InRh5Sc4 [P4/mmm] by r2SCAN -> 3d-projected electron count per Sc site in the occupied bands 1.8, scandium 3d band centre (filled states only, Fermi level at zero) -2.65 eV, 4d-projected electron count per Rh site in the occupied bands 8.4, rhodium 4d band centre (filled states only, Fermi level at zero) -2.79 eV, 5s-projected electron count per In site in the occupied bands 1.0, indium 5s band centre (filled states only, Fermi level at zero) -6.80 eV
Sr2CoRuO6 [C2/m] by r2SCAN+U -> 3d-projected electron count per Co site in the occupied bands 6.8, VBM-referenced center of mass of the occupied Co 3d partial DOS -5.36 eV, 4d-projected electron count per Ru site in the occupied bands 5.6, VBM-referenced center of mass of the occupied Ru 4d partial DOS -4.47 eV, 2p-projected electron count per O site in the occupied bands 5.1, VBM-referenced center of mass of the occupied O 2p partial DOS -3.05 eV
Rb2BiPuTe4 [P2/m] by r2SCAN+rVV10 -> 4p-projected electron count per Rb site in the occupied bands 6.0, VBM-referenced center of mass of the occupied Rb 4p partial DOS -11.51 eV, 6s-projected electron count per Bi site in the occupied bands 2.0, VBM-referenced center of mass of the occupied Bi 6s partial DOS -10.77 eV, 6p-projected electron count per Bi site in the occupied bands 2.4, 6d-projected electron count per Pu site in the occupied bands 2.1
Br5LiNp [C2/c] by r2SCAN+U -> 6d-projected electron count per Np site in the occupied bands 2.2, 5f-projected electron count per Np site in the occupied bands 3.8, VBM-referenced center of mass of the occupied Np 5f partial DOS -1.06 eV, 4p-projected electron count per Br site in the occupied bands 5.3, VBM-referenced center of mass of the occupied Br 4p partial DOS -1.23 eV